With r2SCAN-D4//ωB97X-D3(BJ), we obtain for F atom loss from gaseous WF3Cl3 to form WF2Cl3 (remark: not checked against measurements) a bond dissociation energy at 0 K of 4.47 eV. With LAK ΔSCF on r2SCAN geometries, we obtain for a hydroxyl's O at interstitial H (charge -1; with two electrons trapped on metals) in amorphous In-Ga-Zn oxide (In:Ga:Zn = 2:2:1) (remark: a learned potential made the glass; without the cell's charged background, about 0.2 eV higher per unit of positive charge; some sites may ionize in a larger cell; some sites aren't minima in HSE06; some sites include a lasting rearrangement of the glass; most sites are probably less stable than at charge +1) a core-level O 1s binding-energy shift (relative to its element's mean in the defect-free film, mean over the 6 sites where it's bonded to 3 In) of 0.94 eV, a core-level O 1s binding-energy shift (relative to its element's mean in the defect-free film, mean over the 4 sites where it's bonded to 1 In and 1 Ga) of 1.42 eV and a core-level O 1s binding-energy shift (relative to its element's mean in the defect-free film, mean over the 4 sites where it's bonded to 1 In, 1 Ga and 1 Zn) of 1.35 eV.